{"compound": "SiMe3(OMe) adsorbed on β-Si3N4(0001) with 6.0 NH2 and 6.0 NH per nm²", "system": "adsorbed without dissociation, 0.67/nm²", "method": "r²SCAN+rVV10", "shortest hydrogen bond (N-H···O, from the surface's H to the acceptor) [Å]": 2.21, "largest change in Si-O bond length on adsorption [Å]": 0.014}
{"compound": "1-dimethylamino-2-propanol adsorbed on α-cristobalite SiO2(101) with 4.9 single silanols per nm²", "system": "adsorbed without dissociation, 0.61/nm²", "method": "r²SCAN+rVV10", "shortest hydrogen bond (O-H···N, from the surface's H to the acceptor) [Å]": 1.56, "largest change in C-O bond length on adsorption [Å]": 0.018, "largest change in C-N bond length on adsorption [Å]": 0.014}